Simulation summary

According to r2SCAN meta-GGA, Cs2BaPb2Te4 (No. 12) has a directional harmonic mean hole mass ⟨1/m_h*⟩⁻¹ of 1.137 m₀.

At the PBEsol+U+SOC level, NaGdRuH6 (No. 216) (remark: doubtful) shows a directional harmonic mean hole mass ⟨1/m_h*⟩⁻¹ of 5.763 m₀.

According to PBEsol+D3(BJ), Cu2InAlO4 (No. 10) has a directional harmonic mean hole mass ⟨1/m_h*⟩⁻¹ of 1.104 m₀.

According to DFT (PBEsol), Sr2ZrSnO6 (No. 225) (remark: doubtful) has a directional harmonic mean hole mass ⟨1/m_h*⟩⁻¹ of 1.194 m₀.

According to WC, Sr2SiCN4 (C2/m) has a directional harmonic mean hole mass ⟨1/m_h*⟩⁻¹ of 1.221 m₀.

At the MS2 level, a sheet of HfS2 shows a directional harmonic mean hole mass ⟨1/m_h*⟩⁻¹ of 0.268 m₀.

At the r2SCAN meta-GGA level, Sc2TiBiO6 (No. 146) shows a directional harmonic mean hole mass ⟨1/m_h*⟩⁻¹ of 3.904 m₀ and a largest atomic spin magnetic moment of 0.364 μ_B.

According to optB88-vdW, KB2BiO6 (No. 148) (remark: doubtful) has a directional harmonic mean hole mass ⟨1/m_h*⟩⁻¹ of 3.824 m₀.

At the rVV10 level, C2H4O2SSe (No. 7) (-2% strain applied along the [010] axis) shows a directional harmonic mean hole mass ⟨1/m_h*⟩⁻¹ of 1.550 m₀, a strain energy E_s of 0.328 meV per atom and a σ (uniaxial, tension positive) of -0.459 GPa.

According to r²SCAN+D3(BJ), In6Te2Se3S (No. 156) has a directional harmonic mean hole mass ⟨1/m_h*⟩⁻¹ of 0.230 m₀, a Voigt–Reuss–Hill shear modulus of 14.67 GPa, a Hill Young's modulus E_H of 36.94 GPa, a C11 of 66.90 GPa and a C12 of 20.93 GPa.

According to HSE06 hybrid DFT, KAlSTe (No. 24) (remark: doubtful) has a directional harmonic mean hole mass ⟨1/m_h*⟩⁻¹ of 0.703 m₀.

According to r2SCAN meta-GGA, Al2SSe2 (No. 109) has a directional harmonic mean hole mass ⟨1/m_h*⟩⁻¹ of 0.555 m₀.

At the TASK level, SbAs7O12 (No. 1) (remark: doubtful) shows a directional harmonic mean hole mass ⟨1/m_h*⟩⁻¹ of 2.090 m₀.

At the mTASK level, AgCN (No. 160) ((11-20) plane strained biaxially by +0.5%) shows a directional harmonic mean hole mass ⟨1/m_h*⟩⁻¹ of 1.877 m₀.

At the WC level, CsBaHgBi (No. 216) shows a directional harmonic mean hole mass ⟨1/m_h*⟩⁻¹ of 0.327 m₀.

According to DFT-LDA, Cd5SnS5Se (Cm) (on the lattice of Cd5ZnS5Se) has a directional harmonic mean hole mass ⟨1/m_h*⟩⁻¹ of 1.611 m₀.

According to mTASK, Mg6GeO8 (No. 225) ((001) in-plane biaxial strain of +1.6%, no out-of-plane cell relaxation) (remark: doubtful) has a directional harmonic mean hole mass ⟨1/m_h*⟩⁻¹ of 1.456 m₀.

According to DFT (PBEsol), MgZn5O6 (No. 21) has a directional harmonic mean hole mass ⟨1/m_h*⟩⁻¹ of 0.523 m₀.

According to r2SCAN meta-GGA, BaSr2Ti3O9 (P-3m1) (+0.8% biaxial strain in the (0001) plane) has a directional harmonic mean hole mass ⟨1/m_h*⟩⁻¹ of 1.176 m₀, a strain energy E_s of 1.673 meV per atom and an avg. in-plane stress (+ = tension) of 3.057 GPa.

According to HSE06 hybrid DFT, KNaSr2Cl6 (No. 146) ((10-10) plane strained biaxially by -0.8%) (remark: doubtful) has a directional harmonic mean hole mass ⟨1/m_h*⟩⁻¹ of 1.665 m₀.

According to r²SCAN+D3(BJ), C2H7N3O2 (P-1) (remark: doubtful) has a directional harmonic mean hole mass ⟨1/m_h*⟩⁻¹ of 3.455 m₀.

At the r2SCAN meta-GGA level, Cs2HfF4Cl2 (C2/m) (remark: doubtful) shows a directional harmonic mean hole mass ⟨1/m_h*⟩⁻¹ of 3.350 m₀.

According to revTPSS, Ti5Pt4NiGe5 (R3m) has a directional harmonic mean hole mass ⟨1/m_h*⟩⁻¹ of 0.811 m₀.

According to BLYP, Pb5S2Se2Te (No. 12) has a directional harmonic mean hole mass ⟨1/m_h*⟩⁻¹ of 0.124 m₀.

At the DFT-LDA level, CsLi2Cl3 (No. 115) shows a directional harmonic mean hole mass ⟨1/m_h*⟩⁻¹ of 1.545 m₀, a Voigt–Reuss–Hill shear modulus of 11.85 GPa, a Hill Young's modulus E_H of 31.19 GPa, a C11 of 45.79 GPa and a C12 of 16.31 GPa.

At the AM05 level, Hg3HfSe2Br6 (No. 14) (shear strain of +1.12% between the [100] and [010] directions) shows a directional harmonic mean hole mass ⟨1/m_h*⟩⁻¹ of 2.199 m₀.

According to EV93, BaAg2SiTeS2Se (P1) has a directional harmonic mean hole mass ⟨1/m_h*⟩⁻¹ of 0.387 m₀.

According to DFT (PBEsol), CaAl2Te4 (No. 97) ((110) in-plane biaxial strain of +3%, no out-of-plane cell relaxation) has a directional harmonic mean hole mass ⟨1/m_h*⟩⁻¹ of 0.491 m₀, a strain energy E_s of 12.59 meV per atom and an avg. in-plane stress (+ = tension) of 2.161 GPa.

According to r²SCAN+D3(BJ), CCl2F3I (No. 64) (+1.2% strain applied along the [001] axis) has a directional harmonic mean hole mass ⟨1/m_h*⟩⁻¹ of 1.380 m₀, a strain energy E_s of 0.098 meV per atom and a σ (uniaxial, tension positive) of 0.129 GPa.

According to r2SCAN meta-GGA, Ba2CoZnO2S2 (No. 156) ((0001) plane strained biaxially by +3.6%) has a directional harmonic mean hole mass ⟨1/m_h*⟩⁻¹ of 3.607 m₀, a largest atomic spin magnetic moment of 2.517 μ_B and an avg. in-plane stress (+ = tension) of 3.584 GPa.

At the r²SCAN+D3(BJ) level, GaSCl (No. 38) ((001) in-plane biaxial strain of +1.5%, no out-of-plane cell relaxation) shows a directional harmonic mean hole mass ⟨1/m_h*⟩⁻¹ of 1.750 m₀, a strain energy E_s of 2.371 meV per atom and an avg. in-plane stress (+ = tension) of 1.130 GPa.

At the PBEsol+D3(BJ) level, Li2CdSiTe4 (No. 121) shows a directional harmonic mean hole mass ⟨1/m_h*⟩⁻¹ of 0.349 m₀, a Voigt–Reuss–Hill shear modulus of 11.76 GPa, a Hill Young's modulus E_H of 31.98 GPa, a C11 of 51.56 GPa and a C12 of 36.75 GPa.